Calculated properties

When Nb6IrSi (niobium iridium silicide) [Pm-3, cubic] (spin-orbit: if heavy) is calculated with Eliashberg theory (on r2SCAN's linear response, with PBEsol's spin-orbit correction), the clean-limit coherence length (r2SCAN, with any SOC correction) is 7 nm, the relative spread of the superconducting gap over the Fermi surface (r2SCAN, with any SOC correction) is 32 % and the λ × mean-squared phonon energy from r2SCAN (SOC correction included, if any) is 491 meV².

When In5Te6 (indium telluride) [R-3m, rhombohedral] (spin-orbit: if heavy) is calculated with Eliashberg theory (on r2SCAN's linear response, with PBEsol's spin-orbit correction), the clean-limit coherence length (r2SCAN, with any SOC correction) is 253 nm, the relative spread of the superconducting gap over the Fermi surface (r2SCAN, with any SOC correction) is 31 % and the λ × mean-squared phonon energy from r2SCAN (SOC correction included, if any) is 52 meV².